| Compound | Symmetry | System | Method | Result | measured |
|---|---|---|---|---|---|
| Na₂SO₄ | Pnma, orthorhombic | - | r2SCAN | mass density 2.73 g/cc; energy relative to the most stable decomposition products 6 meV per atom; atomisation energy per atom 4.32 eV atom⁻¹ | Na2SO4 (Fddd): cohesive energy = 2877.2 kJ/mol (enthalpy of atomisation at 298.15 K); Na2SO4 (thenardite, Fddd): density = 2.664 g/cm³ (298 K) |
| LaAsTe₃ | Pna2₁, orthorhombic | - | r2SCAN | mass density 5.99 g/cc; energy relative to the most stable decomposition products 101 meV per atom; atomisation energy per atom 3.61 eV atom⁻¹ | - |
| ilmenite-type ZnTiO3 | R-3 | - | r2SCAN | mass density 5.20 g/cc; energy relative to the most stable decomposition products 9 meV per atom; atomisation energy per atom 5.59 eV atom⁻¹ | density = 5.12 g/cm³ (298 K) |
| MnZnF₅ | C2/c, monoclinic | - | r2SCAN+U | mass density 4.04 g/cc; energy relative to the most stable decomposition products 34 meV per atom | - |
| GaZnDy | P6₃/mmc, hexagonal | - | r2SCAN | mass density 8.29 g/cc; energy relative to the most stable decomposition products 29 meV per atom; total DOS at the Fermi energy 0.38 per eV per atom | - |
| AlNi₂O₄ | Fd3̄m, cubic | - | r2SCAN | mass density 5.23 g/cc; energy relative to the most stable decomposition products 57 meV per atom; atomisation energy per atom 5.33 eV atom⁻¹; total DOS at the Fermi energy 0.52 per eV per atom | - |
| Zr4MnCu | I422 | - | r2SCAN | mass density 6.81 g/cc; energy relative to the most stable decomposition products 55 meV per atom; atomisation energy per atom 5.03 eV atom⁻¹; total DOS at the Fermi energy 1.13 per eV per atom | - |
| HfEuF₇ | P2₁, monoclinic | - | r2SCAN+rVV10 | mass density 5.48 g/cc; energy relative to the most stable decomposition products 51 meV per atom; atomisation energy per atom 5.75 eV atom⁻¹ | - |
| GaCu₃S₄ | I4̄2m, tetragonal | - | r2SCAN | mass density 4.49 g/cc; energy relative to the most stable decomposition products 0 meV per atom; atomisation energy per atom 3.79 eV atom⁻¹; total DOS at the Fermi energy 0.74 per eV per atom | - |
| VHfF₆ | Fm3̄m, cubic | - | r2SCAN+U | mass density 4.22 g/cc; energy relative to the most stable decomposition products 0 meV per atom | - |
| cubic BiLi₃ | - | - | r2SCAN | mass density 5.07 g/cc; atomisation energy per atom 2.38 eV atom⁻¹ | density = 4.98 g/cm³ (cubic) |
| Ru₂SrO₆ | P3̄1m, trigonal | - | r2SCAN | mass density 5.18 g/cc; atomisation energy per atom 5.14 eV atom⁻¹ | - |
| Ca₇Ge₃N₂ | I4/mmm, tetragonal | - | r2SCAN | mass density 3.11 g/cc; energy relative to the most stable decomposition products 110 meV per atom; atomisation energy per atom 3.73 eV atom⁻¹; total DOS at the Fermi energy 0.40 per eV per atom | - |
| Zn₂SeS | P4̄m2, tetragonal | - | r2SCAN | mass density 4.75 g/cc; energy relative to the most stable decomposition products 10 meV per atom | - |
| MnPt2Al4 | R-3m | - | r2SCAN | mass density 8.54 g/cc; energy relative to the most stable decomposition products -19 meV per atom; atomisation energy per atom 5.02 eV atom⁻¹; total DOS at the Fermi energy 0.24 per eV per atom | - |
| Al₄FeTh | Cmcm, orthorhombic | - | r2SCAN | mass density 6.01 g/cc; energy relative to the most stable decomposition products 74 meV per atom; atomisation energy per atom 4.49 eV atom⁻¹; total DOS at the Fermi energy 0.50 per eV per atom | - |
| Bi₂O₅ | C2/c, monoclinic | - | r2SCAN | mass density 8.77 g/cc; energy relative to the most stable decomposition products 213 meV per atom; atomisation energy per atom 3.42 eV atom⁻¹ | - |
| Cu₄Zr₃Ge₄ | Immm, orthorhombic | - | r2SCAN | mass density 7.86 g/cc; energy relative to the most stable decomposition products 16 meV per atom; atomisation energy per atom 4.90 eV atom⁻¹; total DOS at the Fermi energy 0.44 per eV per atom | - |
| RbCrF6 | R-3 | - | r2SCAN+U | mass density 3.49 g/cc; energy relative to the most stable decomposition products -53 meV per atom | - |
| Tl6TeO12 | R-3 | - | r2SCAN | mass density 9.91 g/cc; energy relative to the most stable decomposition products -26 meV per atom; atomisation energy per atom 3.46 eV atom⁻¹ | - |
| HfNi₂Si | Pnma, orthorhombic | - | r2SCAN | mass density 10.10 g/cc; energy relative to the most stable decomposition products 47 meV per atom; atomisation energy per atom 5.86 eV atom⁻¹; total DOS at the Fermi energy 0.44 per eV per atom | - |
| Ca3Mo2O7 | Cmc21 | - | r2SCAN | mass density 4.67 g/cc; energy relative to the most stable decomposition products 44 meV per atom; atomisation energy per atom 5.82 eV atom⁻¹ | - |
| SnPd₄Sc₃ | Im3̄m, cubic | - | r2SCAN | mass density 7.94 g/cc; energy relative to the most stable decomposition products 98 meV per atom; atomisation energy per atom 4.77 eV atom⁻¹; total DOS at the Fermi energy 0.58 per eV per atom | - |
| In₃AgSb₂Te₂ | Fmm2, orthorhombic | NM calculation | r2SCAN | mass density 5.66 g/cc; atomisation energy per atom 2.74 eV atom⁻¹ | - |
| In₂MgGeN₄ | I4̄, tetragonal | - | r2SCAN | mass density 5.87 g/cc; energy relative to the most stable decomposition products 37 meV per atom; atomisation energy per atom 4.07 eV atom⁻¹ | - |
| Na3ZrF7 | Cm | no spin | r2SCAN | mass density 3.24 g/cc; atomisation energy per atom 4.88 eV atom⁻¹ | - |
| NaYCl4 | P-1 | - | r2SCAN+rVV10 | mass density 2.88 g/cc; energy relative to the most stable decomposition products -1 meV per atom; atomisation energy per atom 4.31 eV atom⁻¹ | - |
| Sr₃B₂S₆ | C2/c, monoclinic | - | r2SCAN+rVV10 | mass density 3.13 g/cc; energy relative to the most stable decomposition products -11 meV per atom; atomisation energy per atom 4.96 eV atom⁻¹ | - |
| Mn5Si3-type Zr5Si3 | P63/mcm | - | r2SCAN | mass density 5.81 g/cc; energy relative to the most stable decomposition products 22 meV per atom; atomisation energy per atom 6.17 eV atom⁻¹; total DOS at the Fermi energy 0.37 per eV per atom | density = 5.99 g/cm³ |
| Heusler MnCo₂Si | - | - | r2SCAN | mass density 7.67 g/cc; energy relative to the most stable decomposition products -123 meV per atom; atomisation energy per atom 4.81 eV atom⁻¹; total DOS at the Fermi energy 0.28 per eV per atom | - |
| Ti₂SrO₅ | Cmcm, orthorhombic | - | r2SCAN+U | mass density 4.46 g/cc; energy relative to the most stable decomposition products 63 meV per atom | - |
| wurtzite CdS | P6₃mc, hexagonal | - | r2SCAN | mass density 4.72 g/cc; atomisation energy per atom 2.82 eV atom⁻¹ | density = 4.84 g/cm³ (300 K), cohesive energy = 538 kJ/mol (heats of formation) |